DFT-PBEsol predicts that In3Fe2 in P-3m1 (under biaxial strain of +2% in the (0001) plane, other dimensions fixed) has a D(E) averaged from about 0.2 eV below to about 0.2 eV above E_F of 0.472 states/eV per atom, a spin polarisation near the Fermi level of -43.12 %, a largest on-site spin moment of 2.341 μ_B, a strain energy per atom of 9.189 meV per atom and an avg. in-plane stress (+ = tension) of 4.198 GPa. DFT (LDA) predicts that IrGaV6 in Pm-3 has a D(E) averaged from about 0.2 eV below to about 0.2 eV above E_F of 1.016 states/eV per atom. DFT-PBEsol predicts that Mo3TiN4 in P2/m (+1.5% equibiaxial strain in (001)) has a D(E) averaged from about 0.2 eV below to about 0.2 eV above E_F of 0.448 states/eV per atom, a strain energy per atom of 9.045 meV per atom and an avg. in-plane stress (+ = tension) of 9.901 GPa. DFT-HSE06 predicts that α-Ta (under biaxial strain of +1% in the (111) plane, other dimensions fixed) has a D(E) averaged from about 0.2 eV below to about 0.2 eV above E_F of 1.090 states/eV per atom, a Fermi-surface average of v_F of 6.912 10⁵ m/s, a strain energy per atom of 4.522 meV per atom and an avg. in-plane stress (+ = tension) of 3.985 GPa. OFR2 predicts that RhCr in Pmma has a D(E) averaged from about 0.2 eV below to about 0.2 eV above E_F of 1.022 states/eV per atom and a Fermi-surface average of v_F of 3.485 10⁵ m/s. MVS gives LiNiLa2Si4 in Amm2 a D(E) averaged from about 0.2 eV below to about 0.2 eV above E_F of 0.274 states/eV per atom. DFT-HSE06 predicts that Sn2TeSe in P-6m2 has a D(E) averaged from about 0.2 eV below to about 0.2 eV above E_F of 0.107 states/eV per atom. MS1 predicts that GaW2C in P63/mmc has a D(E) averaged from about 0.2 eV below to about 0.2 eV above E_F of 0.512 states/eV per atom. DFT-r2SCAN gives NbTa2ZrHfC5 in Imm2 a D(E) averaged from about 0.2 eV below to about 0.2 eV above E_F of 0.298 states/eV per atom. DFT (LDA) predicts that Ni2Fe3 in P4/mmm (uniaxially strained by +1.6% along [100]) has a D(E) averaged from about 0.2 eV below to about 0.2 eV above E_F of 0.832 states/eV per atom, a spin polarisation near the Fermi level of -22.16 % and a largest on-site spin moment of 2.538 μ_B. Measurements on unstrained Fe0.6Ni0.4 (alloy, Fm-3m) find an ordered moment of 2.44 μB (polycrystal, for Fe, 298 K, disordered, neutron scattering). r²SCAN+rVV10 predicts that CdNbI4 in C2/m has a D(E) averaged from about 0.2 eV below to about 0.2 eV above E_F of 0.755 states/eV per atom. optB88-vdW gives Ir2SrP2 in I4/mmm (uniaxially strained by -1.5% along [110]) a D(E) averaged from about 0.2 eV below to about 0.2 eV above E_F of 0.398 states/eV per atom. DFT-r2SCAN gives CoRu6Mo in Cmm2 (ε = +1.6% along [010], all other strain components zero) a D(E) averaged from about 0.2 eV below to about 0.2 eV above E_F of 0.985 states/eV per atom, a strain energy per atom of 6.096 meV per atom and an applied uniaxial stress (σ > 0 for tension) of 9.209 GPa. DFT-HSE06 predicts that Nb5Pd2 in I4/mmm has a D(E) averaged from about 0.2 eV below to about 0.2 eV above E_F of 0.737 states/eV per atom. DFT-r2SCAN predicts that MoNb4 in I4/m has a D(E) averaged from about 0.2 eV below to about 0.2 eV above E_F of 1.120 states/eV per atom. r²SCAN+D3(BJ) predicts that SnVSe3Te in Cm (at the lattice parameters of VPtSe3Te) has a D(E) averaged from about 0.2 eV below to about 0.2 eV above E_F of 0.545 states/eV per atom, a spin polarisation near the Fermi level of 40.06 % and a largest on-site spin moment of 1.703 μ_B. DFT-r2SCAN gives Ti4TaNb3 in P4/mmm (at the lattice parameters of Nb3TaMo4) a D(E) averaged from about 0.2 eV below to about 0.2 eV above E_F of 1.810 states/eV per atom. vdW-DF2 gives Hf6FeGa2 in P-62m (at 8 GPa) a D(E) averaged from about 0.2 eV below to about 0.2 eV above E_F of 1.011 states/eV per atom. DFT-PBEsol gives SnNiMn in F-43m a D(E) averaged from about 0.2 eV below to about 0.2 eV above E_F of 0.564 states/eV per atom, a Fermi-surface average of v_F of 4.777 10⁵ m/s, a spin polarisation near the Fermi level of 7.81 %, an isotropic shear modulus μ (Hill approximation) of 43.71 GPa, a VRH Young's modulus of 115.9 GPa and a single-crystal elastic constant C11 of 168.8 GPa. DFT-PBEsol gives Ga3PdY4 in Imm2 a D(E) averaged from about 0.2 eV below to about 0.2 eV above E_F of 0.811 states/eV per atom. DFT (LDA) gives ZrV5C4 in P3m1 (on the lattice of ZrTi5C4) (remark: doubtful: a control may not isolate what it is meant to, or may not be quite as described) a D(E) averaged from about 0.2 eV below to about 0.2 eV above E_F of 0.857 states/eV per atom. DFT (LDA) gives In5SbAs4 in I4/mmm a D(E) averaged from about 0.2 eV below to about 0.2 eV above E_F of 0.577 states/eV per atom. DFT (LDA) predicts that Sc2MnNi3 in Cmmm (+1.6% uniaxial strain along [001]) has a D(E) averaged from about 0.2 eV below to about 0.2 eV above E_F of 0.770 states/eV per atom, a spin polarisation near the Fermi level of -30.37 % and a largest on-site spin moment of 3.188 μ_B. DFT-HSE06 predicts that ZrCuP2 in P4/nmm (1.5 GPa) has a D(E) averaged from about 0.2 eV below to about 0.2 eV above E_F of 0.259 states/eV per atom.